Simulation summary

According to r²SCAN, a Ga atom (bonded to 4 O; 2.84 Å from the defect) at interstitial H (charge +1; as a hydroxyl; nearest metals Ga at 2.4 Å, Ga at 2.5 Å, In at 2.7 Å, Ga at 2.8 Å and In at 3.5 Å) in low-density amorphous InGaZnO<sub>4</sub> (5.53 g/cm³) (remark: not checked against measurements; a learned potential made the glass; without the cell's charged background, about 0.2 eV higher per unit of positive charge; with the core hole its sign may differ) has an initial-state Ga 1s binding-energy shift (relative to its element's mean in the defect-free film) of 0.30 eV and an initial-state Ga 1s binding-energy shift (relative to the same atom without the defect) of 0.24 eV.